DFT-HSE06 predicts that the Si_Hf–W_Hf pair in HZO in Pc (ordered alloy, lowest-energy configuration for each charge state) (remark: the supercell may bias an open shell's anisotropy; not checked against measurements) has a variation in defect formation energy with Fermi level at the top of the valence band, charge state +1, isotropic volume change of -1.5% of -69 meV, a formation energy relative to the unstrained crystal at -1% strain under [100] uniaxial stress, charge +1, Fermi energy at the valence band edge of 80 meV and a formation energy relative to the unstrained crystal at +1% strain under [100] uniaxial stress, charge +1, Fermi energy at the valence band edge of -110 meV.
DFT-HSE06 predicts that Ge on Al's site next to Ti on Al's site in wurtzite AlN in P63mc (in its lowest form at each charge) (remark: the pair may not be bound; not checked against measurements) has a variation in defect formation energy with Fermi level at the top of the valence band, charge state +2, isotropic volume change of -1.5% of 77 meV, a variation in defect formation energy with Fermi level at the top of the valence band, charge state +2, isotropic volume change of +1.5% of -73 meV, a change in defect formation energy at -2% biaxial strain in the (001) plane for charge state +2, with the Fermi level at the VBM of -150 meV, a change in defect formation energy at +2% biaxial strain in the (001) plane for charge state +2, with the Fermi level at the VBM of 159 meV, a formation energy at -1% strain under [100] uniaxial stress relative to the unstrained crystal, charge state +2, energetically most favourable orientation, Fermi level at the valence band maximum of -42 meV and a formation energy at +1% strain under [100] uniaxial stress relative to the unstrained crystal, charge state +2, energetically most favourable orientation, Fermi level at the valence band maximum of 26 meV.
DFT-HSE06 gives an In_Al center in α-aluminium oxide (lowest-energy configuration for each charge state) (remark: the supercell may bias an open shell's anisotropy; not checked against measurements) a variation in defect formation energy with Fermi level at the top of the valence band, charge state +1, isotropic volume change of -1.5% of 273 meV, a variation in defect formation energy with Fermi level at the top of the valence band, charge state +1, isotropic volume change of +1.5% of -266 meV, a change in defect formation energy at -2% biaxial strain in the (001) plane for charge state +1, with the Fermi level at the VBM of 718 meV, a change in defect formation energy at +2% biaxial strain in the (001) plane for charge state +1, with the Fermi level at the VBM of -494 meV, a formation energy at -1% strain under [100] uniaxial stress relative to the unstrained crystal, charge state +1, energetically most favourable orientation, Fermi level at the valence band maximum of 120 meV and a formation energy at +1% strain under [100] uniaxial stress relative to the unstrained crystal, charge state +1, energetically most favourable orientation, Fermi level at the valence band maximum of -103 meV.
DFT-HSE06 gives P on Si's site next to S on C's site in 4H-SiC in P63mc (in its lowest form at each charge) (remark: not checked against measurements) a variation in defect formation energy with Fermi level at the top of the valence band, charge state +1, isotropic volume change of -1.5% of 211 meV, a variation in defect formation energy with Fermi level at the top of the valence band, charge state +1, isotropic volume change of +1.5% of -208 meV, a change in defect formation energy at -2% biaxial strain in the (001) plane for charge state +1, with the Fermi level at the VBM of 640 meV, a change in defect formation energy at +2% biaxial strain in the (001) plane for charge state +1, with the Fermi level at the VBM of -490 meV, a formation energy at -1% strain under [100] uniaxial stress relative to the unstrained crystal, charge state +1, energetically most favourable orientation, Fermi level at the valence band maximum of 128 meV and a formation energy at +1% strain under [100] uniaxial stress relative to the unstrained crystal, charge state +1, energetically most favourable orientation, Fermi level at the valence band maximum of -106 meV.
DFT-HSE06 gives a Fe_In center in zinc-blende indium(III) phosphide (lowest-energy configuration for each charge state) a ΔE_f (q = 0) at a hydrostatic volume change ΔV/V_0 = -1.5% of -80 meV, a ΔE_f (q = 0) at a hydrostatic volume change ΔV/V_0 = +1.5% of 76 meV, a change in defect formation energy at -2% biaxial strain in the (001) plane for charge state 0 of -106 meV, a change in defect formation energy at +2% biaxial strain in the (001) plane for charge state 0 of 89 meV, a strain-induced shift in formation energy for charge state q = 0, uniaxial stress along [110], ε = -1% of -25 meV and a strain-induced shift in formation energy for charge state q = 0, uniaxial stress along [110], ε = +1% of 23 meV.